First-principles data

Within rev-vdW-DF2, the reaction Ru(acac)3* → Ru(acac)2* + acac* on Ru(0001) precovered with 13.2 Al per nm² (1.59 nm² cell, acac: acetylacetonate) (remark: this method missed its lab check on clean surfaces' barriers; the surface itself rearranges; the search may have missed a lower arrangement of the layer; DFT didn't follow the whole path; the clean surface's value is doubtful) is found to have a transition-state energy relative to that on the clean surface, both referenced to the gas phase of 0.66 eV. the reaction Rh(acac)(cod)* → Rh(cyclo[CH2CH2CHCHCH2CHCHCH])(acac)* + H* on Rh(211) precovered with 1.1 acac per nm² (1.78 nm² cell, acac: acetylacetonate, cod: 1,5-cyclooctadiene) was studied in rev-vdW-DF2 (remark: this method missed its lab check on clean surfaces' barriers; the clean surface was searched harder than the layer), where its transition-state energy relative to that on the clean surface, both referenced to the gas phase equals 0.12 eV.